DFT results

gaseous CH2ClCH2Cl (name: 1,2-dichloroethane) was studied in ωB97X-D3(BJ), where its R_C–Cl equals 1.783 angstrom, its R_C–H equals 1.088 angstrom and its interatomic distance d(C-C) equals 1.514 angstrom.
Within ωB97X-D3(BJ), gaseous CF2ClCF2Cl (name: 1,2-dichlorotetrafluoroethane) is found to have a R_C–Cl of 1.754 angstrom, a R_C–F of 1.337 angstrom and an interatomic distance d(C-C) of 1.557 angstrom.